Simulation summary

NbAs (space group I41md), Mo substituting for Nb, 5.56% Mo by PBEsol → lattice parameter a 3.434 Å, c 11.57 Å, average nearest-neighbor distance at the 6-coordinate dopant site 2.580 Å, lattice volume change on a per-atom basis -0.434 %
CuMgO2 (space group I41/amd) by LDA → lattice parameter a 3.999 Å, c 9.062 Å
Ga3InS4 (space group P3m1), As-on-S substitution (As_S) (site 2 of 4), substitution level 1/16 by r²SCAN+D3(BJ) → lattice parameter a 3.677 Å, c 15.42 Å, average nearest-neighbor distance at the 3-coordinate dopant site 2.383 Å, lattice volume change on a per-atom basis 0.099 %
TiHfGeSi3 (space group C2) by r2SCAN → lattice parameter a 4.966 Å, lattice parameter b 8.533 Å, c 5.033 Å, calculated density 6.852 g/cm³, mean nearest-neighbor separation 2.601 Å, mean Hf–neighbor distance (10 nearest neighbors) 2.770 Å
GaAlN2 (space group P3m1) by LDA → lattice parameter a 3.124 Å, c 5.061 Å, calculated density 4.842 g/cm³, mean nearest-neighbor separation 1.896 Å, minimum interatomic distance 1.887 Å
GaInSc2N4 (space group R-3m), Cd-on-Ga substitution (Cd_Ga), substitution level 1/4 by PBEsol → lattice parameter a 3.206 Å, c 30.42 Å, average nearest-neighbor distance at the 6-coordinate dopant site 2.309 Å, lattice volume change on a per-atom basis 2.025 %
RuO2 (space group P42/mnm), F-on-O substitution (F_O), with 6.25% fluorine by PBEsol → lattice parameter a 4.481 Å, c 3.104 Å, average nearest-neighbor distance at the 3-coordinate dopant site 2.079 Å, lattice volume change on a per-atom basis 0.932 %
WTaS4 (space group P-6m2) by rev-vdW-DF2 → lattice parameter a 3.244 Å, c 12.28 Å